Calculated properties

compound; space group; functional; remark; result
Al2Ta5C3; R-3m; PET-OMat-S (machine-learned potential); -; volume 14 Å³/atom
AlB2-type zirconium diboride; P6/mmm; PBE; without LO-TO splitting; top optical phonon 772 cm-1